At the r²SCANh level, CaVO2 (R-3m) shows a net magnetic moment μ of 0.00 μB per atom.
According to GGA-PBEsol, Zr2V2C3 (C2/m, No. 12) has a net magnetic moment μ of 0.00 μB per atom.
According to r²SCAN, SmBi3O6 (Ia-3) (remark: 4f moments left out) has a net magnetic moment μ of 0.00 μB per atom.
At the r²SCAN+rVV10 level, La5BiAs4 (R-3m) shows a net magnetic moment μ of 0.00 μB per atom.
According to HSE, SrGe4O9 (P321, No. 150) has a net magnetic moment μ of 0.00 μB per atom.
At the r²SCANh level, half-Heusler ZrCoBi shows a net magnetic moment μ of 0.00 μB per atom.
According to r²SCAN, SrAcIn (P63/mmc) has a net magnetic moment μ of 0.00 μB per atom.
At the r²SCAN level, SnS2 (Fd-3m) shows a net magnetic moment μ of 0.00 μB per atom.
At the r²SCAN level, Zr6TiN8 (Fm-3m, No. 225) shows a net magnetic moment μ of 0.00 μB per atom.
At the r²SCAN+rVV10 level, Pt5Au4 (P-3m1, No. 164) (remark: the magnetic order is undecided) shows a net magnetic moment μ of 0.14 μB per atom.
At the r²SCANh level, MgHgSi2As4 (I-4, No. 82) shows a net magnetic moment μ of 0.00 μB per atom.
At the r²SCAN level, Sc4Pt3Ga (R3m) shows a net magnetic moment μ of 0.00 μB per atom.
At the HSE level, Ag2MgSiTe4 (I-4, No. 82) shows a net magnetic moment μ of 0.00 μB per atom.
According to r²SCAN+U, CuGa2O4 (I41/amd) has a net magnetic moment μ of 0.00 μB per atom.
At the r²SCAN level, Hf5NbC5 (C2/m, No. 12) shows a net magnetic moment μ of 0.00 μB per atom.
At the revTPSS level, antiperovskite Sc3InN (Pm-3m, No. 221) shows a net magnetic moment μ of 0.00 μB per atom.